{"formula": "CuBe2InS4", "sg": "I-42m", "case": "(102) surface", "xc": "r²SCAN", "E_surf [J/m²]": 0.56}
{"formula": "Sc4SbS3", "sg": "P6_3/mmc", "xc": "r2SCAN+rVV10", "elongation of the crystal's equilibrium form": 1.12, "ECS flatness": 1, "average surface energy of the equilibrium crystal shape [J/m²]": 1.10, "formation energy ΔEf for a 5 nm crystallite [eV per atom]": -1.708, "sphericity of the equilibrium crystal shape": 0.95}